First-principles data

We ran HSEsol on CuAl (P6/mmm) (under uniaxial strain of -1.2% in the [1-100] direction) (remark: doubtful: differences from other cells or methods may come from unequal k-meshes, smearings or other settings; without LO-TO splitting) and found that its highest optical phonon frequency at Γ is 356 cm-1.
When antifluorite Mg2Ge (Fm-3m) is calculated with DFT (LDA) (remark: without LO-TO splitting), the highest optical phonon frequency at Γ is 258 cm-1.
We ran DFT-PBEsol on KFrF2 (R-3m) ((0001)-plane biaxial strain: -3.6%) (remark: without LO-TO splitting) and found that its highest optical phonon frequency at Γ is 257 cm-1.
When GaPd2Sr (R-3m) is calculated with MACE-MPA-0 (machine-learned potential) (remark: without LO-TO splitting), the highest optical phonon frequency at Γ is 179 cm-1.
When CrCa2N2 (C2/m) is calculated with DFT-r2SCAN (remark: without LO-TO splitting), the highest optical phonon frequency at Γ is 757 cm-1.
When BeMgAsH (P3m1) is calculated with DFT-r2SCAN (remark: without LO-TO splitting), the highest optical phonon frequency at Γ is 1574 cm-1.
We ran r²SCAN+D3(BJ) on CN6O (Pnma) (remark: without LO-TO splitting) and found that its highest optical phonon frequency at Γ is 2282 cm-1.
When BeCdGeTe4 (I-4) is calculated with PET-MAD-S 1.6 (machine-learned potential) (remark: without LO-TO splitting), the highest optical phonon frequency at Γ is 430 cm-1.
When Y3AsBi2 (P-3m1) (lattice fixed to that of Y3PBi2) is calculated with DFT-HSE06 (remark: without LO-TO splitting), the highest optical phonon frequency at Γ is 195 cm-1.
We ran MACE-MPA-0+D3(BJ) (machine-learned potential) on Sn3Ti2S10 (P-3m1) (lattice fixed to that of Hf2Sn3S10) (remark: without LO-TO splitting) and found that its highest optical phonon frequency at Γ is 346 cm-1.
We ran DFT-PBEsol on Al2GaAs2Sb (I-4m2) (remark: without LO-TO splitting) and found that its highest optical phonon frequency at Γ is 365 cm-1.
We ran DFT-PBEsol on Cd2Sn2SSe3 (R3m) (lattice fixed to that of Sn2Ge2SSe3) (remark: doubtful: it relaxed to a cell whose proportions differ from the given one's by over 8%; without LO-TO splitting) and found that its highest optical phonon frequency at Γ is 209 cm-1.
We ran DFT-r2SCAN on Al3Co2 (P-3m1) (remark: without LO-TO splitting) and found that its highest optical phonon frequency at Γ is 394 cm-1.
When paramontroseite VO2 (Pnma) (+2.4% biaxial strain in the (010) plane, other dimensions held) is calculated with SevenNet-0 (machine-learned potential) (remark: doubtful: it relaxed to a cell whose proportions differ from the given one's by over 8%; without LO-TO splitting), the highest optical phonon frequency at Γ is 691 cm-1. Experimentally, unstrained VO2 (low-temperature phase, P21/c) has a highest zone-centre phonon of 710 cm⁻¹ (infrared-active, E perpendicular to a_m, infrared spectroscopy).
We ran DFT-PBEsol on Hg3ZnTeSe3 (Cm) (remark: without LO-TO splitting) and found that its highest optical phonon frequency at Γ is 204 cm-1.
We ran MACE-MPA-0 (machine-learned potential) on In2Ag3Au (Amm2) (remark: without LO-TO splitting) and found that its highest optical phonon frequency at Γ is 127 cm-1.
When LuZrTi2P2 (I4mm) is calculated with DFT-r2SCAN (remark: without LO-TO splitting), the highest optical phonon frequency at Γ is 356 cm-1.
We ran DFT-PBEsol on GaAlCaPo4 (I222) (remark: without LO-TO splitting) and found that its highest optical phonon frequency at Γ is 278 cm-1.
When Ga2CoV (P4/mmm) is calculated with DFT-PBEsol (remark: without LO-TO splitting), the highest optical phonon frequency at Γ is 284 cm-1.
When Sn2Au2Ca (P21/m) (lattice fixed to that of BaAu2Sn2) is calculated with PET-OMat-S (machine-learned potential) (remark: without LO-TO splitting), the highest optical phonon frequency at Γ is 141 cm-1.
We ran DFT-PBEsol on KRbI2O6 (Pm) (remark: without LO-TO splitting) and found that its highest optical phonon frequency at Γ is 763 cm-1.
When MoSi (P213) (lattice fixed to that of VSi) is calculated with DFT-PBEsol (remark: without LO-TO splitting), the highest optical phonon frequency at Γ is 504 cm-1.
When HfMoNiSi2 (I-4m2) is calculated with DFT-PBEsol (remark: without LO-TO splitting), the highest optical phonon frequency at Γ is 514 cm-1.
We ran PET-OMat-S (machine-learned potential) on C11b PdTi2 ((100)-plane biaxial strain: -3%) (remark: without LO-TO splitting) and found that its highest optical phonon frequency at Γ is 321 cm-1.